At the transition-state theory on HSE06-D3(BJ)//r2SCAN+rVV10 level, the reaction O-H* + Hf(NMe2)4 → O-Hf(NMe2)3* + HNMe2 (Hf(NMe2)4 = tetrakis(dimethylamido)hafnium) at a full inhibitor layer of 2,2,6,6-tetramethyl-3,5-heptanedione (enol) (bound by Hthd + OH* → C11H19O2* + H2O; 1.7 per nm²) on amorphous HfO2 with 6.7 OH/nm² (at a gas pressure of 10 Pa, in a 1.19 nm² simulation cell) (remark: not checked against measurements; a surface atom is drawn up, over an unknown barrier; an unconfirmed saddle; one patch of a glass that a learned potential made; with estimated vibrations) shows a log10 of the net rate per site in s⁻¹ at 150 °C, ignoring competing reactions of -20.6, a log10 of the net rate per site in s⁻¹ at 250 °C, ignoring competing reactions of -17.7 and a log10 of the net rate per site in s⁻¹ at 350 °C, ignoring competing reactions of -15.7.
According to transition-state theory on ωB97M-V//r2SCAN+rVV10, the reaction O-H* + SiH2I2 → O-SiHI2* + H2 on amorphous SiO2 with 4.1 OH/nm² (at a gas pressure of 10 Pa, in a 1.45 nm² simulation cell) (remark: r2SCAN+rVV10 missed its lab check on sticking probabilities; one patch of a glass that a learned potential made; the slab has a lower form; with estimated vibrations) has a log10 of the net rate per site in s⁻¹ at 150 °C, ignoring competing reactions of -11.0, a log10 of the net rate per site in s⁻¹ at 250 °C, ignoring competing reactions of -9.1, a log10 of the net rate per site in s⁻¹ at 350 °C, ignoring competing reactions of -7.8 and a log10 of the net rate per site in s⁻¹ at 450 °C, ignoring competing reactions of -6.9.
According to transition-state theory on optB88-vdW//r2SCAN+rVV10, the reaction HfCp(OMe)3 → Hf(C5H5)(OMe)2* + OMe* (HfCp(OMe)3 = (cyclopentadienyl)trimethoxohafnium) on bare W(110) (1.13 nm² cell, gas at 10 Pa) (remark: r2SCAN+rVV10 missed its lab check on sticking probabilities; the product can fall back, so it assumes a further step that takes 1 s) has a log10 of the net rate per site in s⁻¹ at 150 °C, ignoring competing reactions of 0.7, a log10 of the net rate per site in s⁻¹ at 250 °C, ignoring competing reactions of 0.6, a log10 of the net rate per site in s⁻¹ at 350 °C, ignoring competing reactions of 0.5 and a log10 of the net rate per site in s⁻¹ at 450 °C, ignoring competing reactions of 0.5.
According to transition-state theory on r2SCAN+rVV10, the reaction Si3H8 → SiH(SiH3)2* + H* on amorphous Al2O3 with 7.2 OH/nm² (at a gas pressure of 10 Pa, in a 1.11 nm² simulation cell) (remark: this method missed its lab check on sticking probabilities; a higher saddle may lie on the way; a product has no bond to the surface, and might desorb; includes a surface proton's move; one patch of a glass that a learned potential made; the product can fall back, so it assumes a further step that takes 1 s; the slab has a lower form; with estimated vibrations) has a log10 of the net rate per site in s⁻¹ at 150 °C, ignoring competing reactions of -12.7, a log10 of the net rate per site in s⁻¹ at 250 °C, ignoring competing reactions of -13.1, a log10 of the net rate per site in s⁻¹ at 350 °C, ignoring competing reactions of -13.4 and a log10 of the net rate per site in s⁻¹ at 450 °C, ignoring competing reactions of -13.6.
According to transition-state theory on optB88-vdW//r2SCAN+rVV10, the reaction IiPr → C9H15N2* + H* (by C-H scission; IiPr = 1,3-diisopropylimidazol-2-ylidene) on bare Ru(0001) (1.01 nm² cell, gas at 10 Pa) (remark: r2SCAN+rVV10 missed its lab check on sticking probabilities; assumes that the H is carried off; crowded by its periodic images) has a log10 of the net rate per site in s⁻¹ at 150 °C, ignoring competing reactions of 4.3, a log10 of the net rate per site in s⁻¹ at 250 °C, ignoring competing reactions of 4.3, a log10 of the net rate per site in s⁻¹ at 350 °C, ignoring competing reactions of 4.2 and a log10 of the net rate per site in s⁻¹ at 450 °C, ignoring competing reactions of 4.2.
At the transition-state theory on rev-vdW-DF2//r2SCAN+rVV10 level, the reaction Hf(NMe2)4 → C8H23HfN4* + H* (by C-H scission; Hf(NMe2)4 = tetrakis(dimethylamido)hafnium) at a full inhibitor layer of (dimethylamino)dimethyl(octyl)silane (bound by SiMe2(nOct)(NMe2) → SiC12H28N* + ½ H2; 1.3 per nm²) on bare Cu(111) slab (at a gas pressure of 10 Pa, in a 1.48 nm² simulation cell) (remark: not checked against measurements; an unconfirmed saddle; assumes that the H is carried off; the inhibitors move aside, over an unknown barrier; with estimated vibrations) shows a log10 of the net rate per site in s⁻¹ at 150 °C, ignoring competing reactions of -15.6, a log10 of the net rate per site in s⁻¹ at 250 °C, ignoring competing reactions of -13.6 and a log10 of the net rate per site in s⁻¹ at 350 °C, ignoring competing reactions of -12.2.
According to transition-state theory on optB88-vdW//r2SCAN+rVV10, the reaction [C2H3O2]* + Hf(NEtMe)4 → NEtMe* + [C2H3O2]Hf(NEtMe)3 (Hf(NEtMe)4 = tetrakis(ethylmethylamido)hafnium) at a full inhibitor layer of acetic acid (bound by AcOH + NH2* → C2H3O2* + NH3; 4.3 per nm²), less one molecule per cell, on non-crystalline Si3N4 with 4.3 surface NH2 and 4.3 surface NH per square nanometer (at a gas pressure of 10 Pa, in a 1.16 nm² simulation cell) (remark: not checked against measurements; crowded by its periodic images; from a constrained structure, not a true saddle; its edge-sharing tetrahedra may be unusually reactive; one patch of a glass that a learned potential made; the slab has a lower form; with estimated vibrations) has a log10 of the net rate per site in s⁻¹ at 150 °C, ignoring competing reactions of -13.9, a log10 of the net rate per site in s⁻¹ at 250 °C, ignoring competing reactions of -12.3 and a log10 of the net rate per site in s⁻¹ at 350 °C, ignoring competing reactions of -11.2.
At the transition-state theory on r2SCAN+rVV10 level, the reaction HfCl4 → HfCl3* + Cl* at a full inhibitor layer of acetic acid (bound by AcOH → C2H3O2* + ½ H2; 6.8 per nm²) on bare Co(0001) slab (at a gas pressure of 10 Pa, in a 1.47 nm² simulation cell) (remark: not checked against measurements; from a constrained structure, not a true saddle; the inhibitors move aside, over an unknown barrier; the product can fall back, so it assumes a further step that takes 1 s; the top may be a constrained point on the way into the layer; with estimated vibrations) shows a log10 of the net rate per site in s⁻¹ at 150 °C, ignoring competing reactions of -3.2, a log10 of the net rate per site in s⁻¹ at 250 °C, ignoring competing reactions of -4.1 and a log10 of the net rate per site in s⁻¹ at 350 °C, ignoring competing reactions of -5.4.